DFT results

We ran r²SCAN on interstitial H near the a-Al2O3/a-In3GaZn2O8 interface (depth of 2.5 Å in amorphous In3GaZn2O8 from interface 1, 1 O neighbor(s) in charge state +1, 1 O neighbor(s) in charge state -1) (remark: one site in one model; shallow levels aren't counted) and found that its only stable charge state within the gap of amorphous In3GaZn2O8 is 1 e.
When O-vacancy defect near the interface of an amorphous HfO2 film on amorphous In3GaZn2O8 (z = 0.1 Å into a-HfO2 (z = 0 at interface 1), bonding neighbors: 2 Hf, 1 Zn) is calculated with HISS (remark: one site in one model; shallow levels aren't counted; a lower structure may be missing), the only stable charge state within the gap of amorphous In3GaZn2O8 is 2 e.